Computed values

InGaZnO$_4$ (amorphous), O atom (bonded to 1 In, 1 Ga and 2 Zn; 3.80 Å from the defect) at interstitial H (charge +1; as a hydroxyl; nearest metals Zn at 2.3 Å, In at 2.5 Å, Zn at 2.6 Å, Ga at 2.6 Å and Zn at 2.8 Å) by LAK on r2SCAN geometries (remark: such values missed their lab check; a learned potential made the glass) => C_Q(¹⁷O) 1.36 MHz